* Zr$_2$Al$_3$C$_4$ [P6$_3$/mmc, hexagonal]: DFT-r2SCAN electronic DOS at the Fermi energy normalised by its fuller-side mean 0.698, mean DOS on the fuller side of the Fermi level 0.15 per eV per atom
* Zr$_3$C$_2$Bi [P6$_3$/mmc, hexagonal]: DFT-r2SCAN electronic DOS at the Fermi energy normalised by its fuller-side mean 0.622, mean DOS on the fuller side of the Fermi level 0.51 per eV per atom